DFT results

Mg6Ga2N (111) surface (Fm-3m), 9.9 Å thick
functional: rev-vdW-DF2
computed electronic band gap: 0.00 eV

Zr3GaO (100) surface (Cmcm), 3.5 Å thick
functional: DFT-HSE06
computed electronic band gap: 0.00 eV

In2NbVO8 (I-4)
functional: DD-r²SCANH
computed electronic band gap: 3.88 eV

HfWAs2 (Pmc21)
functional: LAK
computed electronic band gap: 0.00 eV

CoPtNi2Al2 (110) surface (P4mm), 8.0 Å thick
functional: HSE12s
computed electronic band gap: 0.00 eV

P2WO8 (P-3m1), nanosheet, N = 2 layers
functional: DFT-HSE06
computed electronic band gap: 2.90 eV

CsRh2As2 (I4/mmm)
functional: PBEsol+DMFT
computed electronic band gap: 0.00 eV

SrCa2O3 (10-10) surface (P-3m1), 12.0 Å thick
functional: DFT-HSE06
computed electronic band gap: 1.37 eV

Au2SnBi2 (P21/m)
functional: WC
computed electronic band gap: 0.00 eV

MgSc2Zn (P4mm), (110) surface, 11.1 Å film
functional: DFT-HSE06
computed electronic band gap: 0.00 eV

BaCa2Mg (110) surface (P4mm), 11.6 Å thick
functional: DFT-HSE06
computed electronic band gap: 0.00 eV

HgIn2PbCl4 (010) surface (C2/m), 10.8 Å thick
functional: DFT-PBEsol
computed electronic band gap: 1.34 eV